First-principles data

r2SCAN run on BaSr3Au4Sn4 in C2/m, #12 finished: density of states within about 0.4 eV of the Fermi level = 0.552 states/eV per atom
PBEsol run on LuAu2 in P6/mmm, #191 finished: density of states within about 0.4 eV of the Fermi level = 0.555 states/eV per atom
AM05 run on Pt2NiZn in I4/mmm, #139, spin-restricted finished: density of states within about 0.4 eV of the Fermi level = 1.217 states/eV per atom
r2SCAN run on Ir2Bi5O12 in C2/m, #12, +1.5% shear, axes [001] and [010] finished: density of states within about 0.4 eV of the Fermi level = 0.296 states/eV per atom, energy relative to the unstrained cell = 0.441 meV/atom, shear stress = 0.653 GPa